Calculated properties

## PtBrCl in R-3m, (0001) surface
r2SCAN+rVV10 results
surface energy γ: 0.17 J m⁻²

## LaPd₃Pt₂ in Cmmm, (111) surface
DFT (r2SCAN) results
surface energy γ: 1.64 J m⁻²

## CeZnGeO in P4/nmm, (113) surface
DFT (r2SCAN) results
surface energy γ: 0.99 J m⁻²

## příbramite (CuSbSe2) in Pnma, (013) surface
r2SCAN+rVV10 results
surface energy γ: 0.40 J m⁻²

## PbSn4Te5 in I4/mmm, (001) surface
r2SCAN+rVV10 results
surface energy γ: 0.34 J m⁻²

## GeNb₂Te₄ in P2₁/c, (001) surface
r2SCAN+D4 results
surface energy γ: 0.13 J m⁻²

## Er₂Al in Pnma, (012) surface
DFT (r2SCAN) results
remark: perhaps lowered by a distortion
surface energy γ: 1.26 J m⁻²

## PdTi15S32 in R3m, (21-31) surface
DFT (r2SCAN) results
remark: may be polar
surface energy γ: 0.64 J m⁻²

## MgZn₂S₃ in Cc, (133̄) surface
r2SCAN+rVV10 results
surface energy γ: 0.71 J m⁻²

## Co₅Ga₃ in Cmmm, (110) surface
DFT (r2SCAN) results
surface energy γ: 1.91 J m⁻²

## Hf₅Si₃N in P6₃/mcm, (112̄2) surface
DFT (r2SCAN) results
surface energy γ: 2.02 J m⁻²

## BaCdO₂ in Pnma, (014) surface
DFT (r2SCAN) results
surface energy γ: 0.88 J m⁻²

## MgSnAsP in Cc, (221) surface
DFT (r2SCAN) results
surface energy γ: 0.76 J m⁻²

## YCu₅Al₇ in Imm2, (110) surface
DFT (r2SCAN) results
surface energy γ: 1.49 J m⁻²

## Ti₂HgN in P6₃/mmc, (101̄0) surface
DFT (r2SCAN) results
surface energy γ: 1.66 J m⁻²

## SmAlGe₂O₇ in P2₁/c, (010) surface
DFT (r2SCAN) results
surface energy γ: 1.17 J m⁻²